Computed values

Formula  Space group  Case  Method  Remark  Result
Hf3TiN4  Pm-3m  +2% biaxial strain in the (111) plane  SevenNet-0 (machine-learned potential)  -  strain-induced change in total energy 8.167 meV atom⁻¹; mean biaxial stress (tension positive) 5.861 GPa
Bi2Sb2Se3Te3  Pm  +3% shear strain between [100] and [010]  PET-OMAD-S+D3(BJ) (machine-learned potential)  -  strain-induced change in total energy 2.097 meV atom⁻¹; shear stress τ 0.777 GPa
SnBiSbTe4  -  sheet, +1.5% biaxial strain in its plane  MACE-MPA-0 (machine-learned potential)  -  strain-induced change in total energy 2.622 meV atom⁻¹; average in-plane stress (tensile positive) 1.132 N/m
Bi3Te2Se  No. 156  -0.8% biaxial strain in the (0001) plane  PET-MAD-S 1.6+D3(BJ) (machine-learned potential)  -  strain-induced change in total energy 0.694 meV atom⁻¹; mean biaxial stress (tension positive) -0.408 GPa
TiNbSi4  No. 38  +3% uniaxial strain along [001], other dimensions held  PET-OMat-S (machine-learned potential)  -  strain-induced change in total energy 7.849 meV atom⁻¹; axial stress under uniaxial loading (tensile positive) 5.485 GPa
ordered In0.5Ga0.5P  No. 156  -1.6% biaxial strain in the (0001) plane  PW91  -  strain-induced change in total energy 5.566 meV atom⁻¹; mean biaxial stress (tension positive) -2.414 GPa
Y2GeSiO7  No. 8  -1.5% biaxial strain in the (010) plane  DFT-PBE  -  strain-induced change in total energy 4.196 meV atom⁻¹; mean biaxial stress (tension positive) -3.047 GPa
rhombohedral KNbO3  R3m  -1% biaxial strain in the (0001) plane  CHGNet 0.3.0 (machine-learned potential)  -  strain-induced change in total energy 1.770 meV atom⁻¹; mean biaxial stress (tension positive) -2.095 GPa
SrC2N2S2  No. 15  -3% biaxial strain in the (001) plane  PET-OMAD-S (machine-learned potential)  -  strain-induced change in total energy 6.579 meV atom⁻¹; mean biaxial stress (tension positive) -1.841 GPa
AgGaSn  I4mm  -1% biaxial strain in the (001) plane  MACE-MPA-0 (machine-learned potential)  -  strain-induced change in total energy 0.589 meV atom⁻¹; mean biaxial stress (tension positive) -0.435 GPa
ordered CeCl1.5Br1.5  No. 6  -3.6% uniaxial strain along [010], other dimensions held  PET-OMat-S (machine-learned potential)  -  strain-induced change in total energy 7.013 meV atom⁻¹; axial stress under uniaxial loading (tensile positive) -2.227 GPa
SnPbZrTiO6  No. 44  +2.4% biaxial strain in the (001) plane, other dimensions held  PET-OMAD-S (machine-learned potential)  -  strain-induced change in total energy 13.99 meV atom⁻¹; mean biaxial stress (tension positive) 6.612 GPa
ZrNb7N8  C2/m  +2% biaxial strain in the (010) plane, other dimensions held  PET-OMAD-S (machine-learned potential)  -  strain-induced change in total energy 16.24 meV atom⁻¹; mean biaxial stress (tension positive) 11.50 GPa
SnSi3CGe3  No. 8  +2.4% uniaxial strain along [001]  GFN1-xTB (tight binding)  -  strain-induced change in total energy 3.597 meV atom⁻¹; axial stress under uniaxial loading (tensile positive) 2.389 GPa
Ge2N2O  No. 36  +3% uniaxial strain along [010]  DFT-PBEsol  -  strain-induced change in total energy 4.795 meV atom⁻¹; axial stress under uniaxial loading (tensile positive) 4.022 GPa
hexagonal Laves phase HfFe2  -  +2.25% uniaxial strain along [0001], other dimensions held  PET-OMat-S (machine-learned potential)  -  strain-induced change in total energy 4.794 meV atom⁻¹; axial stress under uniaxial loading (tensile positive) 4.913 GPa
CuAlSiSe4  No. 82  -1.5% biaxial strain in the (001) plane  PET-OMat-S (machine-learned potential)  -  strain-induced change in total energy 2.274 meV atom⁻¹; mean biaxial stress (tension positive) -1.051 GPa
Fe3PtNi8  No. 47  -3% biaxial strain in the (001) plane  EAM (force field)  -  strain-induced change in total energy 11.28 meV atom⁻¹; mean biaxial stress (tension positive) -5.820 GPa
GeSi2O6  No. 5  +4.5% shear strain between [010] and [100]  AM05  doubtful: it includes the strain energy of another functional's geometry  strain-induced change in total energy 2.252 meV atom⁻¹
ordered Zr0.5Ti0.5O2  No. 65  -1.5% uniaxial strain along [001]  PET-MAD-S 1.6+D3(BJ) (machine-learned potential)  -  strain-induced change in total energy 3.146 meV atom⁻¹; axial stress under uniaxial loading (tensile positive) -5.744 GPa
SiGe3  P3m1  -0.75% biaxial strain in the (0001) plane  DFT (LDA)  -  strain-induced change in total energy 1.501 meV atom⁻¹; mean biaxial stress (tension positive) -1.519 GPa
KLaSn2O6  No. 123  +1.6% biaxial strain in the (100) plane, other dimensions held  MACE-MPA-0 (machine-learned potential)  -  strain-induced change in total energy 7.512 meV atom⁻¹; mean biaxial stress (tension positive) 5.177 GPa
rock-salt CaSe  -  +1.12% shear strain between [001] and [110]  DFT-PBEsol  -  strain-induced change in total energy 0.266 meV atom⁻¹; shear stress τ 0.303 GPa
L12 Pd3Au  No. 221  +2% biaxial strain in the (110) plane  EAM (force field)  -  strain-induced change in total energy 8.270 meV atom⁻¹; mean biaxial stress (tension positive) 4.269 GPa